Computed values

r²SCAN run on CaAlNO (space group Pmc21) finished: electron band mass = 0.38 m_e
EAM (force field) run on AgCu₄ (space group C2/m, monoclinic) finished: max. Γ phonon freq. (computed cell) = 247.5 cm-1
PET-MAD-S 1.6 (machine-learned potential) run on GaMoN₂ (space group P3m1, trigonal) finished: stiffness matrix element C44 = 75.57 GPa, Poisson's ratio (Voigt–Reuss–Hill average) = 0.309, longitudinal wave speed c_L in a polycrystal = 7.127 km s⁻¹, transverse wave speed c_T in a polycrystalline solid = 3.749 km s⁻¹, Debye temperature from elastic wave velocities = 552.1 K
HSE03 run on PtIr2Cu3 (space group P-6m2), +0.75% biaxial strain in the (0001) plane finished: theoretical band-gap energy = 0.0 eV